| Formula | Space group | Method | Lowest Γ-point phonon frequency excluding acoustic modes (imaginary reported as negative) [cm-1] |
|---|---|---|---|
| Pd₄Bi₃ | I4/mmm, No. 139 | MACE-MPA-0 (machine-learned potential) | 31.44 |
| InSnI₃ | R3̄, No. 148 | MACE-MPA-0 (machine-learned potential) | 25.52 |
| ordered Rb₂Se₀.₅Te₀.₅ | R3̄m, No. 166 | PET-MAD-S 1.6 (machine-learned potential) | 35.22 |
| Zr₆FeCo₅ | Cmmm, No. 65 | PBEsol | 91.54 |
| Sc₃CuZn₃Si₂ | P6̄2m, No. 189 | PBEsol | 133.9 |
| GeHfO₃ | R3m, No. 160 | PBEsol | 160.9 |
| FeGa₂Al₆ | P6̄2m, No. 189 | SevenNet-l3i5 (machine-learned potential) | 67.58 |
| Hf₂TiGe₂ | P4/mbm, No. 127 | PBEsol | 87.00 |
| MgAs₂O₆ | P3̄1m, No. 162 | SevenNet-l3i5 (machine-learned potential) | 167.9 |
| MgGa12 | Im-3 | PBEsol | 30.60 |
| Mg₃Y₃AgZn₂ | P6̄2m, No. 189 | PBEsol | 88.46 |
| IrNiCu₄ | P4/mmm, No. 123 | SevenNet-l3i5 (machine-learned potential) | 62.55 |
| ordered W₀.₅Mo₀.₅Ge | P6̄m2, No. 187 | PET-OMAD-S (machine-learned potential) | 162.1 |
| RhPt₂Ga₂ | P3̄m1, No. 164 | PET-OMat-S (machine-learned potential) | 90.32 |
| Mg₅HfAg₄ | P4/mmm, No. 123 | PBEsol | 49.39 |
| HfTiMoNi | P4mm | vdW-DF-C09 | 95.11 |